Calculated properties

crystal; symmetry; theory; remark; result
Pt₂Ni₄Co₃; #12; r2SCAN; -; "states at the Fermi level per eV per atom of its element (Co 3d) 0.96; states at the Fermi level per eV per atom of its element (Ni 3d) 0.81; states at the Fermi level per eV per atom of its element (Pt 5d) 0.44"
V₃O₁₃P₃; #11; r2SCAN+U; -; "electron density of states mass 12 m_e; effective density of conduction states at 300 K 1e+21 per cm³; distance to the next conduction band of its spin 0.00 eV; distance to the conduction bottom of the other spin 0.81 eV; hole mass 27 m_e; hole density of states mass 10 m_e"
TiAg₃Y₃Se₈; #166; r2SCAN+rVV10; -; "field gradient Vzz (Ag) -1.71 ×10²¹ V/m²; field gradient's asymmetry (Ag) 0.64; field gradient Vzz (Y) 1.95 ×10²¹ V/m²; field gradient's asymmetry (Y) 0.47; field gradient Vzz (Ti) -0.46 ×10²¹ V/m²; field gradient's asymmetry (Ti) 0.00"
Rb6AuBr5; C2/m; r2SCAN+rVV10; -; "mean Bader basin volume (Rb) 29.6 Å³; mean Bader basin volume (Au) 52.7 Å³; mean Bader basin volume (Br) 48.9 Å³"
CoBiSbO₆; #102; r2SCAN+U; -; sizes of spin moments (with spin-orbit coupling, Co) 2.62 μB
ZrNiPr₂O₆; #14; HSE06; 4f moments left out; sizes of the largest moments within atomic spheres (Ni) 1.72 μB
CuBa₂F₇; #15; r2SCAN; -; volume 16 Å³/atom
TaTiSi₂Sb₂; #99; r2SCAN; -; "elastic constant (C11) 240 GPa; elastic constant (C12) 77.2 GPa; elastic constant (C13) 74.6 GPa; elastic constant (C33) 247 GPa; elastic constant (C44) 114 GPa; elastic constant (C66) 129 GPa"
C₉H₁₅GdO₁₂; #9; r2SCAN+rVV10; -; volume 8 Å³/atom
Ba₂Ru₃O₁₀H; #19; r2SCAN shifted to the HSE06 gap; -; "calculated onset above band gap 0.11 eV; onset of direct absorption at 10 per μm 1.96 eV; direct absorption at 589 nm 11 per μm; efficiency of an ideal solar cell 0.5 μm thick by direct absorption 25.4 %"
SnAgY₂; #38; r2SCAN; -; formation energy -0.6 eV/atom
Zr5Sn3O; P63/mcm; r2SCAN; -; "field gradient Vzz (Sn) -14.1 ×10²¹ V/m²; field gradient's asymmetry (Sn) 0.94; field gradient Vzz (O) -0.34 ×10²¹ V/m²; field gradient's asymmetry (O) 0.00; quadrupole coupling size (O) 0.212 MHz; highest NQR line (O) 0.064 MHz"
LaHCl₂; #160; r2SCAN+rVV10 shifted to the HSE06 gap; -; "onset of direct absorption at 1 per μm 5.65 eV; calculated onset above band gap 0.01 eV; onset of direct absorption at 10 per μm 5.70 eV; direct absorption at 589 nm 0.00 per μm; efficiency of an ideal solar cell 0.5 μm thick by direct absorption 0.0 %"
SrNi3P3; Pm-3n; r2SCAN; -; "permittivity at 633 nm (ε1) -15; permittivity at 633 nm (ε2) 11"
Zr₄CaO₉; #12; r2SCAN; -; distance to the next valence band 0.06 eV
SnIn₁₂Ca₃; #123; r2SCAN; -; states at Fermi level with spin-orbit coupling 0.46 per eV per atom
CrRu2Ir5; Fmm2; r2SCAN with spin–orbit coupling; -; "magnetic anisotropy constant 1.49 MJ/m³; magnetic anisotropy energy 1.0 meV per magnetic atom"
IrLa₄Ge₂; #12; r2SCAN; -; "magnetisation 0.017 T; spin polarisation at Fermi level 3 %"
SrBa₂As₂; #14; r2SCAN+rVV10; -; "mean Bader charge (Ba) 1.29 e; mean Bader charge (Sr) 1.33 e; mean Bader charge (As) -1.96 e"
Pd₃Ni₃Ge₂Si; #189; r2SCAN; -; "states at the Fermi level per eV per atom of its element (Ni 3d) 0.26; states at the Fermi level per eV per atom of its element (Pd 4d) 0.14; states at the Fermi level per eV per atom of its element (Ge 4s) 0.044; states at the Fermi level per eV per atom of its element (Ge 4p) 0.27; states at the Fermi level per eV per atom of its element (Si 3p) 0.23"
AmKSe₂; #166; r2SCAN+rVV10; -; "colour CIELAB (L*) 55; colour CIELAB (a*) -6; colour CIELAB (b*) 10; colour CIELAB (C*) 12"
PtMg₂LaGe; #107; r2SCAN; -; formation energy -0.8 eV/atom
BiAu; #194; r2SCAN+rVV10; -; "mean Bader charge (Au) -0.53 e; mean Bader charge (Bi) 0.53 e"
Hf6TaIn5; Cmmm; r2SCAN; -; "permittivity at 633 nm (ε1) 3.9; permittivity at 633 nm (ε2) 21"
AlSr₂Si₃; #44; r2SCAN; -; "wavelength (dip in reflectance) 420 nm; reflectance (dip in reflectance) 36 %"
V₃Na₂F₈; #12; HSE06; -; calculated least direct gap 3.50 eV
AlIn₂BiSe₆; #15; r2SCAN+rVV10; -; formation energy -0.6 eV/atom
NiPd3Cu12; P4/mmm; r2SCAN; -; "mean Bader charge (Ni) -0.07 e; mean Bader charge (Pd) -0.40 e; mean Bader charge (Cu) 0.11 e"
MgAg₂F₄; #65; r2SCAN; -; calculated least direct gap 2.01 eV
Sn₂Rh₂SrBa; #99; r2SCAN; -; "width of hyperbolic range 0.00 eV; mean interband ε2 from 800 to 2500 nm 16"
WRb₂CsCl₈; #2; r2SCAN+U+rVV10; -; magnetic moment 0.0 μB/atom
NdGaO₃ (neodymium gallium oxide); #62; r2SCAN; -; electron effective mass 0.49 m_e